Simulation summary

| Crystal | Space group | System | Functional | Remark | Pair binding energy (negative = bound) [eV] |
|---|---|---|---|---|---|
| Ge₂AlSi₁₃ | P1 | far configuration | DFT-r2SCAN | - | 0.014 |
| GaSi₅N₈ | Pm | two solute atoms near each other | DFT-PBEsol | doubtful: it includes the strain energy of another functional's geometry | 0.530 |
| Sr₃In₆PbAs₅ | P3 | far configuration | DFT (LDA) | doubtful: it includes the strain energy of another functional's geometry | -0.214 |
| Ge₃Si₁₂P | P1 | two solute atoms near each other | PET-MAD-S 1.6 (machine-learned potential) | - | 0.644 |
| In₈O₁₁N | P1 | two solute atoms near each other | r2SCAN+rVV10 | doubtful: it includes the strain energy of another functional's geometry | 0.098 |
| Y₂Sc₂Si₂O₉F | P1 | two solute atoms near each other | revPBE | doubtful: it includes the strain energy of another functional's geometry | -1.613 |
| Ga₇FeSe₈ | Cm | far configuration | PBE+D3(BJ) | - | -0.127 |
| Y₇TiN₈ | Cm | far configuration | DFT-PBEsol | doubtful | 0.060 |